| crystal | space group | case | theory | average nearest-neighbor distance [Å] | film thickness measured between the outermost atomic centers [Å] | shortest interatomic contact [Å] |
|---|---|---|---|---|---|---|
| Co2 Cu2 Ni1(001) surface | Immm | slab thickness = 6.2 Å | DFT-PBEsol | 2.394 | 4.764 | 2.382 |